Within r²SCAN+rVV10, KAuBr₂ (space group R-3m, No. 166) is found to have an average volume per atom of 41.9 Å³/atom.
Within r²SCAN, Ba₃CuTi₂O₈ (space group C2/m, No. 12) is found to have an average volume per atom of 15.5 Å³/atom.
Within r²SCAN, YNi2Ge (space group Pnma) is found to have an average volume per atom of 15.7 Å³/atom.
Rb3Br2Cl (space group P-3m1) was studied in r²SCAN+rVV10, where its average volume per atom equals 38.4 Å³/atom.
Within r²SCAN, Zr₃Mn₂Rh (space group P4/mmm, No. 123) is found to have an average volume per atom of 18.3 Å³/atom.
HfPdAl₂ (space group Cmcm, No. 63) was studied in r²SCAN, where its average volume per atom equals 16.8 Å³/atom.
Within r²SCAN+rVV10, NiTeSe (space group Cm, No. 8) is found to have an average volume per atom of 21.0 Å³/atom.
Within r²SCAN, Hf3CoNi2 (space group P4/mmm) is found to have an average volume per atom of 15.8 Å³/atom.
Within r²SCAN+rVV10, CsK₂Cu₂Cl₇ (space group I4/mmm, No. 139) is found to have an average volume per atom of 24.5 Å³/atom.
Within r²SCAN, La3AuGeS7 (space group P63) is found to have an average volume per atom of 23.4 Å³/atom.
MoNi6Rh (space group Fmmm) was studied in r²SCAN, where its average volume per atom equals 11.5 Å³/atom.
Within r²SCAN, Ti₄Cr₂Si₅ (space group Ibam, No. 72) is found to have an average volume per atom of 13.8 Å³/atom.